Computed values

Mg$_{5}$Re$_{2}$H$_{12}$ in #166 by DFT (r2SCAN) -> elastic shear modulus 34 GPa, elastic modulus (E) 87 GPa
CoNiAs$_{4}$ in #14 by DFT (r2SCAN) -> elastic shear modulus 86 GPa, elastic modulus (E) 211 GPa
Zr3AlC in Cmcm by DFT (r2SCAN) -> elastic shear modulus 94 GPa, elastic modulus (E) 229 GPa
InRhO$_{3}$ in #148 by DFT (r2SCAN) -> elastic shear modulus 71 GPa, elastic modulus (E) 189 GPa
Cu7MgGe8O24 in P2/m by DFT-PBEsol -> elastic shear modulus 24 GPa, elastic modulus (E) 57 GPa
NaGe$_{3}$P$_{3}$ in #26 by r2SCAN+rVV10 -> elastic shear modulus 20 GPa, elastic modulus (E) 50 GPa
ScGaO$_{3}$ in #185 by DFT (r2SCAN) -> elastic shear modulus 92 GPa, elastic modulus (E) 239 GPa
NdHfSi$_{4}$C$_{2}$N$_{5}$ in #9 by DFT (r2SCAN) -> elastic shear modulus 131 GPa, elastic modulus (E) 322 GPa
Y$_{4}$Si$_{12}$O$_{5}$ in #164 by DFT (r2SCAN) -> elastic shear modulus 64 GPa, elastic modulus (E) 161 GPa
Dy2Fe12As7 in P-6 by DFT (r2SCAN) -> elastic shear modulus 42 GPa, elastic modulus (E) 111 GPa
zirconium diiodide in #194 by DFT (r2SCAN) -> elastic shear modulus 14 GPa, elastic modulus (E) 35 GPa
CaMg$_{2}$(CO$_{3}$)$_{3}$ in #9 by DFT (r2SCAN) -> elastic shear modulus 44 GPa, elastic modulus (E) 111 GPa